First-principles data

Ga dangling bond (backed by three N) with added SH near the interface of HfO2 on GaN(0001), at a depth of 0.7 Å in GaN, measured from interface 1 between its Ga face (0001) and HfO2 by r2SCAN (remark: one site in one model; the site was built around H, so may be tight; a lower structure may be missing; the passivant also bonds to other atoms; its depth differs with its charge; not checked against measurements) → passivation reaction energy (negative if exothermic) exchanging atoms with orthorhombic S8 and H2 molecules (Fermi level at mid-gap of GaN) -1.06 eV, passivation reaction energy (negative if exothermic) from H2S, releasing 1/2 H2, Fermi level at mid-gap of GaN -0.78 eV
Si dangling bond (backed by three C) with added SH near the interface of Al2O3 on 4H-SiC(0001), d = 0.9 Å into 4H-SiC, interface 1: Al2O3/Si-face 4H-SiC(0001) by HISS (remark: one site in one model; the site was built around H, so may be tight; a lower structure may be missing; the passivant also bonds to other atoms; a nearby site is lower; a lower state of another sort isn't counted; its depth differs with its charge; not checked against measurements) → passivation reaction energy (negative if exothermic) exchanging atoms with orthorhombic S8 and H2 molecules (Fermi level at mid-gap of 4H-SiC) -0.02 eV, reaction energy of passivation by H2S with 1/2 H2 released (negative if exothermic), EF at mid-gap of 4H-SiC 0.48 eV